Calculated properties

Crystal & Symmetry & Case & Method & Remark & Result \\
\hline
reaction Co(acac)2(g) + BH3(g) → Co(s) + BH2OC(CH3)(CHC(CH3)(O))(g) + 2 C2H4(g) + CO2(g) & - & acac: acetylacetonate & rev-vdW-DF2 & this method missed its lab check, putting depositions too far uphill & reaction energy without zero-point or thermal corrections -1.13 eV; Gibbs free energy of reaction at 200 °C and 1 bar partial pressure of each gas -2.68 eV; Gibbs free energy of reaction at 300 °C and 1 bar partial pressure of each gas -2.99 eV; Gibbs free energy of reaction at 400 °C and 1 bar partial pressure of each gas -3.29 eV \\
Ru(dmpd)2 adsorbed on Ru(10-11) & - & dmpd: 2,4-dimethylpentadienyl & r2SCAN+rVV10//rev-vdW-DF2 & the same calculation in rev-vdW-DF2 missed its lab check on binding energies & ΔG_ads (harmonic approximation, 200 °C, 10 Pa) -1.04 eV; ΔG_ads (harmonic approximation, 300 °C, 10 Pa) -0.76 eV; ΔG_ads (harmonic approximation, 400 °C, 10 Pa) -0.48 eV \\
aqueous conversion of [Cd(CH2N5)2(H2O)4] (distorted octahedral, singlet, ligand bound by 2 ring N) to [Cd(CH2N5)2(H2O)3] (trigonal bipyramidal, singlet, ligand bound by 2 ring N) & - & balanced by liquid water; ligand, in any protonation state: 5-aminotetrazolate & r2SCAN-D4/SMD//B3LYP-D4 with no outer waters & not checked against measurements & Gibbs energy change under standard-state conditions at 25 °C 6.4 kJ/mol \\
BAs (F-43m) with C replacing 1.56% of the B atoms (5.7×10²⁰ cm⁻³) & - & neutral dopants in a periodic supercell, undoped r2SCAN lattice parameters & DFT-r2SCAN & not checked against measurements & average linear lattice strain if the cell were allowed to relax -0.055 %; fractional lattice constant change divided by dopant number density -0.96 Å³; calculated strain-induced band-gap shift (dopant lattice strain only) -0.002 eV \\
O_i close to the Si(111)–SiO2 boundary & - & 0.4 Å into the Si from interface 2, bonded to 2 Si at charge 0 & DFT-HSE06 & one site in one model & spin-only total magnetic moment of the supercell, charge state 0 0.00 μ_B; O–Si bond length, the shortest bond of the O atom, in charge state 0 1.619 angstrom; intrinsic atomic orbital charge, O atom, q = 0 -0.90 e \\
clean W(110) surface & - & band of the antisymmetric C-H stretch of CH3 bonded to C (2 modes per cell) at the reacting site after the step EtSH → SEt* + H* (EtSH dissociates at a bond to H), 1.1 nm² supercell & DFT-PBEsol & such values missed their lab check in r2SCAN+rVV10; the product may have lower forms & intensity-weighted centroid of the harmonic frequencies 3028 cm-1 \\
initially bare ZrN(100), after adsorbing 2.4 F per nm² & - & reaction F(g) → F(surface), 0.84 nm² cell & RPBE//r2SCAN+rVV10 & not checked against measurements & cumulative average reaction energy up to this coverage, starting from zero -5.68 eV \\
an Al vacancy near the interface of pseudomorphic Al0.25Ga0.75N on GaN(0001) & - & 6.1 Å into the Al0.25Ga0.75N from interface 2, the N face, (000-1), of GaN against Al0.25Ga0.75N, at a site bonded to 4 N & TASK & one site in one model; one charge is only metastable; the defect moves or rebonds away from this site; a broken-symmetry spin state; the same calculation in HSE06 missed its lab check & ε(+2/+1) − E_VBM, GaN -0.38 eV \\
a-In–Ga–Zn–O with cation ratio In:Ga:Zn = 2:3:1 & - & O atom (bonded to 3 In and 1 Ga; 3.56 Å from the defect) at an O vacancy (charge 0; the missing O was bonded to 2 Ga and 1 Zn; nearest metals Ga at 1.5 Å, Zn at 1.8 Å, In at 2.5 Å, Ga at 3.0 Å and Zn at 3.2 Å) & HSE06 on r2SCAN geometries & such values missed their lab check; a learned potential made the glass; the sign means little, as η is near 1 & C_Q (e²qQ/h) of ¹⁷O -2.88 MHz \\
rutile TiO2 with 1 B for Ti and 1 interstitial H in 16 formula units & - & lowest arrangement found, stress-free, space group P1, the ideal rutile cell's axes a ≤ b, single domain at 0 K and fixed strain & DFT-PBEsol & the same calculation in r2SCAN+rVV10 missed its lab check; the rutile cell can't hold a distortion that may lower it; the cell is polar, so this may be a frozen ferroelectric's response; undoped rutile TiO2 comes out much too soft & dielectric constant along c between fields of ±1 MV/cm 200; induced polarization P_ind at E = 1 MV/cm (along c, stiffer polarity) 16.68 μC cm⁻²; capacitive energy density on charging to 1 MV/cm along +c or −c, whichever is dielectrically stiffer 7.56 J/cm³; electric polarisation induced by a 1 MV/cm field in the more polarisable sense of the c axis 18.58 μC cm⁻²; ESD at 1 MV/cm (along c, softer polarity) 8.60 J/cm³ \\
a-In–Ga–Zn–O with cation ratio In:Ga:Zn = 1:1:4 & - & O atom (bonded to 2 In and 2 Zn; 3.83 Å from the defect) at an O vacancy (charge +2; the missing O was bonded to 1 In, 1 Ga and 2 Zn; nearest metals Zn at 2.1 Å, Zn at 2.3 Å, Ga at 2.3 Å, In at 2.6 Å and Ga at 2.9 Å) & DFT-r2SCAN & not checked against measurements; a learned potential made the glass; without the cell's charged background, about 0.2 eV higher per unit of positive charge; with the core hole its sign may differ & O 1s XPS binding energy shift (initial-state approximation) referenced to the mean of all O sites in the defect-free film -0.62 eV; O 1s BE shift (initial state only, same atom, defective minus pristine) 0.03 eV \\
MeOH adsorbed on bare monoclinic ZrO2(001) & - & associative (non-dissociative) adsorption at 0.93 nm⁻² & ωB97M-V//r2SCAN+rVV10 & the surface is metastable, as it has a lower form; at best metastable, as a reacted form is lower in r2SCAN+rVV10 & adsorbate binding energy Eb (more negative = stronger binding) -1.71 eV \\
a-HfO2 (6.7 OH/nm²) & - & intact adsorbed Si2Cl6, surface concentration Γ = 0.84 nm⁻² & r2SCAN on r2SCAN+rVV10 geometries & one small patch, and a learned potential made the glass; at best metastable, as a reacted form is lower & adsorbate-induced vacuum level shift relative to the adsorbate-free surface 1.47 eV \\
GaP & No. 216 & pure shear stress on the (111) plane in the [-1-12] direction & DFT-PBEsol & - & true stress in shear at 21% strain 10.4 GPa; true stress in shear at 24.5% strain 11.5 GPa; true stress in shear at 28% strain 12.0 GPa; true stress in shear at 29.8% strain 11.9 GPa; true stress in shear at 31.5% strain 11.4 GPa \\
bare Rh(111) & - & reaction Cu(acac)2 → Cu(acac)* + acac* (dissociative adsorption), 0.99 nm² cell & r2SCAN+rVV10 & this method missed its lab check on barriers; a higher saddle may lie on the way; crowded by its periodic images; r2SCAN+rVV10's magnetism here may be an artefact; the saddle covers only a later part of the step; the saddle covers only part of the step & reverse barrier 0.61 eV \\
TiN & No. 225 & periodically ordered alloy containing 1 Cr_Ti per 8 Ti lattice sites, neutral Ti7CrN8 cell of symmetry Fm-3m & DFT-PBEsol & - & mean lattice parameter ⟨a⟩ (host-cell basis) 4.183 angstrom \\
gaseous YMe2(OH) & - & name: hydroxodimethylyttrium & binary-encounter-Bethe (BEB) theory on G0W0 levels//ωB97X-D3(BJ) & not checked against measurements & peak total electron-impact ionisation cross-section 14.5 Å²; incident electron energy at maximum ionization cross section 70 eV \\
clean Ir(111) surface & - & band of the Si-H stretch of SiH bonded to Cl and two Ir (one mode per cell) at the reacting site before the step SiH2Cl* → SiH2* + Cl* (earlier: SiH2Cl2 dissociates at its bond to Cl), 1.0 nm² supercell & rev-vdW-DF2 & such values missed their lab check in r2SCAN+rVV10; one H had left the Si atom beforehand, which the equation doesn't show & harmonic frequency ω 2152 cm-1 \\
gaseous PtO(OH)2 & - & name: dihydroxooxoplatinum & G0W0@ωB97X-D3(BJ)//ωB97X-D3(BJ) & not checked against measurements & binding energy of occupied level 1, counted from the highest, with levels of like energy grouped 9.5 eV; binding energy of occupied level 2, counted from the highest, with levels of like energy grouped 11.0 eV; binding energy of occupied level 3, counted from the highest, with levels of like energy grouped 11.5 eV; binding energy of occupied level 4, counted from the highest, with levels of like energy grouped 12.0 eV; binding energy of occupied level 5, counted from the highest, with levels of like energy grouped 12.9 eV; binding energy of occupied level 6, counted from the highest, with levels of like energy grouped 14.3 eV \\
an O vacancy holding one H in amorphous Sn-Zn oxide (Sn:Zn = 2:1) & - & charge 0, with H bonded to Zn at 1.71 Å, Zn at 1.78 Å, and 2.76 Å from the nearest O & DFT-r2SCAN & a learned potential made the glass & net atomic charge of H from Bader analysis -0.39 e \\
the gas-phase ligand exchange WBr5 + TiCl4 → WBr4Cl + TiBrCl3 & - & - & PW6B95-D3(BJ)//ωB97X-D3(BJ) & not checked against measurements; strong spin-orbit coupling is left out & H(products) − H(reactants) at 298 K 0.8 kJ/mol \\
a-In–Ga–Zn–O with cation ratio In:Ga:Zn = 5:1:3 & - & O atom (bonded to 1 In, 1 Ga and 2 Zn; 3.26 Å from the defect) at interstitial H (charge +1; as a hydroxyl; nearest metals Ga at 2.3 Å, In at 2.5 Å, Ga at 2.8 Å, In at 2.9 Å and Zn at 3.0 Å) & DFT-r2SCAN & such values missed their lab check; a learned potential made the glass; includes a lasting rearrangement of the glass & C_Q (e²qQ/h) of ¹⁷O -2.58 MHz; asymmetry ηQ of the quadrupole coupling tensor 0.79 \\
adsorbed SF6 on θ-phase TaN(0001) with every next-layer N site taken by NH & - & associative (non-dissociative) adsorption at 1.12 nm⁻² & rev-vdW-DF2 & not checked against measurements; an idealized termination; at best metastable, as a reacted form is lower in r2SCAN+rVV10 & adsorbate binding energy Eb (more negative = stronger binding) -0.32 eV \\
bare monoclinic WO3(001) & - & reaction H2O → OH* + H* (dissociative adsorption), 1.08 nm² cell & transition-state theory on HSE06-D3(BJ)//r2SCAN+rVV10 & r2SCAN+rVV10 missed its lab check on barriers & base-10 logarithm of the rate constant (s⁻¹) at 400 °C, with the adsorbed state as the initial state 3.9 \\
Si dangling bond (backed by one Ge, one O and one Si) with added OH near the interface of HfO2/SiO2 on Si0.5Ge0.5(001) strained to Si & - & 0.4 Å into the Si0.5Ge0.5 from interface 4, lower (001) face of Si0.5Ge0.5 against SiO2 & HISS & one site in one model; the site was built around H, so may be tight; a lower structure may be missing; not checked against measurements & energy released on binding a free OH radical (positive if bound), charge 0 throughout 5.27 eV; binding energy of OH (positive for bound) referenced to the free OH radical, EF at the valence-band maximum of Si0.5Ge0.5 5.27 eV; binding energy (positive if bound) relative to a free OH radical, Fermi level at mid-gap of Si0.5Ge0.5 5.27 eV; binding energy of OH (positive for bound) referenced to the free OH radical, EF at the conduction-band minimum of Si0.5Ge0.5 5.12 eV \\
the gas-phase ligand exchange Mo((CH3)3CN)2(N(CH3)2)2 + BH3 → MoH((CH3)3CN)2(N(CH3)2) + BH2N(CH3)2 & - & - & transition-state theory with Eckart tunneling on ωB97M-V//ωB97X-D3(BJ) & not checked against measurements; in ωB97M-V at 300 °C it's limited by collisions, so only an upper bound; overstated, as the saddle lies below the reactants & log10 rate constant (cm3 molecule-1 s-1, 100 °C, high-P limit) -9.2; log10 rate constant (cm3 molecule-1 s-1, 200 °C, high-P limit) -9.2; log10 rate constant (cm3 molecule-1 s-1, 300 °C, high-P limit) -9.1; log10 rate constant (cm3 molecule-1 s-1, 400 °C, high-P limit) -9.1 \\
zinc-blende GaAs & F-43m & Ta on Ga's site, net spin 1 μB at charge +1 and 2 μB at charge 0 & DFT-HSE06 & from an extrapolated curve; such barriers missed their lab check, and real ones can be far lower & hole capture barrier Eb (classical, CCD, initial charge state q = 0) 0.62 eV \\
non-crystalline Ga-Zn oxide of metal composition Ga:Zn = 1:5 & - & O atom (neighbours Ga at 1.91 Å (which has 3 O), Zn at 2.00 Å (4 O), Zn at 2.00 Å (4 O), Zn at 2.17 Å (4 O); 2.48 Å from the defect) at an O vacancy (charge 0; the missing O was bonded to 1 Ga and 3 Zn; nearest metals Ga at 1.4 Å, Zn at 1.7 Å, Zn at 2.0 Å, Zn at 2.3 Å and Zn at 3.4 Å) & r2SCAN ΔSCF & not checked against measurements; a learned potential made the glass & O 1s binding energy relative to the average for oxygen in the defect-free film 0.22 eV \\
GaN(0001) slab with a mixed top termination of 75% Ga–OH and 25% Ga–H2O & - & surface O atom (bonded to H, and to Si of the adsorbate; accepting 2 H bonds from O, donating an H bond to O; 1.4 Å above the adsorbate-free surface's top heavy atom) beside reacted SiMe3Cl (split into C3H10OSi (with OH from the slab, with no bond to the surface) and Cl (on Ga)), surface concentration Γ = 0.95 nm⁻² & HSE06 ΔSCF on r2SCAN+rVV10 geometries & its lab check passed, but had no case like this; the slab has an unscreened polarization field; the surface is metastable, as it has a lower form; the slab's own field lowers the top's lines by roughly 0.2 eV against the substrate's; other products may be lower & O 1s BE (vs. E_vac of the adsorbate-free surface, one-point calibration to experiment) 536.55 eV \\
monolayer AlGaS2Se in the α-In2Se3 structure (bottom to top: S-Al-Se-Ga-S) & - & reversed state with the fourfold cation uppermost, in-plane lattice held at the polar value, polar state having the fourfold cation beneath & r2SCAN+rVV10 & not checked against measurements & top of the valence band at 0.12 of the distance from Γ to M referred to the vacuum level above -5.184 eV; E_CBM(Γ) − E_vac (top side) -3.489 eV \\
the aqueous cleavage of the Si-N bond of Si(NH2)2(OH)-N(SiH3)2 (a cluster model of silicon nitride) by H2F3⁻ & - & 3 further explicit waters, etchant at 1 mol/L, associative path & B3LYP-D4/C-PCM & this method missed its lab check; probably overstates the barrier, as another protonated group would leave first; ωB97M-V's Si-N barriers are far below those from measured etch rates & Gibbs free energy increase at 25 °C between the two points that define the ωB97M-V barrier 75.3 kJ/mol \\
Si replacing Al at the θ-CuAl2(001)/WC-type TaN(0001) coincidence interface (Al-terminated CuAl2, Ta-terminated TaN) & - & one solute atom per 1.08 nm², with TaN strained 0.1% and -3.7% to fit a 3:15 surface-cell match at 15° rotation & DFT-r2SCAN & not checked against measurements; an idealized interface, with no sites tried inside the TaN & ΔE_seg for the lowest-energy segregation site, bulk CuAl2 substitutional reference (negative = attractive) -0.49 eV \\